Calculated properties

Crystal  Space group  Case  Method  Remark  Result
silanol-terminated SiO2 (α-cristobalite, (101) face) with 4.9 single ≡Si–OH sites per nm²  -  C atom (in C8H21HfN2S; bonded to 2 H, N and C; one of 4 alike) of the adsorbed product of the step O-Hf(NEt2)3* + H2S → O-Hf(NEt2)2(SH)* + HNEt2 (earlier: Hf(NEt2)4 binds at O-H and loses NEt2 as HNEt2), θ = 0.61 nm⁻²  r2SCAN ΔSCF on r2SCAN+rVV10 geometries  not checked against measurements; the product may have lower forms  core-level C 1s binding-energy shift (relative to C bonded to 2 H, N and C in gaseous Hf(NEt2)4, a mean over 8 such atoms) -0.18 eV; initial-state part of the C 1s shift (relative to C bonded to 2 H, N and C in gaseous Hf(NEt2)4, a mean over 8 such atoms) 0.32 eV; final-state (screening) part of the C 1s shift (relative to C bonded to 2 H, N and C in gaseous Hf(NEt2)4, a mean over 8 such atoms) -0.50 eV
bare monoclinic ZrO2(-111)  -  surface O atom (bonded to 2 Zr, and to Hf of the adsorbate; 0.1 Å above the adsorbate-free surface's top heavy atom) beside the adsorbed product of the step Hf(NMe2)3* → Hf(NMe2)2* + NMe2* (earlier: Hf(NMe2)4 dissociates at its bond to NMe2), coverage 0.75 per nm²  PBEsol ΔSCF on r2SCAN+rVV10 geometries  its lab check passed, but had no case like this; the product may have lower forms  binding energy E_b of the oxygen 1s level with respect to the vacuum level of the surface without adsorbates (calibrated to one measured line) 535.35 eV; binding energy offset of the oxygen 1s photoemission peak from the substrate's own peak 0.02 eV
amorphous Ga-Zn oxide (Ga:Zn = 1:2)  -  O atom (bonded to 3 Zn; 3.74 Å from the defect) at interstitial H (charge -1; as a hydroxyl; nearest metals Ga at 2.4 Å, Zn at 2.4 Å, Zn at 2.5 Å, Zn at 2.6 Å and Zn at 2.7 Å)  LAK on r2SCAN geometries  such values missed their lab check; a learned potential made the glass; metals trap two of the electrons, and in HSE06 such forms are almost never as stable as charge +1  ¹⁷O quadrupole coupling constant (C_Q) 4.21 MHz
the aqueous oxidation of the Al-N bond of AlCl2(H2O)-NH2 (a cluster model of AlN) by H2O2  -  3 further explicit waters, etchant at 1 mol/L, multistep oxidation  ωB97M-V/SMD//B3LYP-D4  this method missed its lab check; probably too high, as this functional overestimates saddles with a long O-O bond; includes the metal's uptake of water; the metal may hold too few waters  Gibbs energy of the second transition state relative to the separated reactants, N-O forms, Al-N breaks, O-O breaks and 2 H transfers, 25 °C 159.4 kJ mol⁻¹
the reaction Ru(acac)3(g) + BH3(g) → Ru(s) + BH2OC(CH3)(CHC(CH3)(O))(g) + 1/5 CHCCHCO(g) + 2.433 CH3CHCH2(g) + 19/10 CO2(g)  -  acac: acetylacetonate  rev-vdW-DF2  this method missed its lab check, putting depositions too far uphill  electronic energy change of the reaction, ΔE -1.13 eV; free energy of reaction, ΔG_r, at 200 °C and a partial pressure of 1 bar for each gas -4.06 eV; free energy of reaction, ΔG_r, at 300 °C and a partial pressure of 1 bar for each gas -4.64 eV; free energy of reaction, ΔG_r, at 400 °C and a partial pressure of 1 bar for each gas -5.21 eV
4H-silicon carbide  P6_3mc, #186  La at the C position (LaC), 4H, La displaced from the h C lattice site, +2 charge state, 1 unpaired electron, no free-carrier scattering, defect density 1×10²⁰ /cm³, directional average  r2SCAN + T-matrix and Boltzmann transport  this method missed its lab check on dopants that give free carriers; the defect's scattering is probably a little low; leaves out scattering by the defect's spin or reorientation  phonon thermal conductivity at room temperature with defect-induced force-constant changes but no mass difference 191 W/mK
copper  Fm-3m, #225  substitutional Zr-Cl pair (both on Cu sites), 108-site cell, d = 4.00 Å (sites 3.57 Å apart), no host neighbours in common  PBEsol on rescaled r2SCAN geometries  the same calculation in r2SCAN missed its lab check on indium's pairs in Cu and Ag  binding energy (positive for attraction) -0.165 eV
α-aluminium oxide  -  Ca–Y defect pair (CaAl–YAl), charge 0, spin 1/2, about C1 symmetry, nucleus: Al with 6 O at 1.85 to 1.98 Å, 1.87 Å from the atom with the most spin  r2SCAN on HSE06 geometries  -  quadrupole coupling constant C_Q(²⁷Al) -2.16 MHz; N↑ − N↓ in the atom's Voronoi cell -0.006 electrons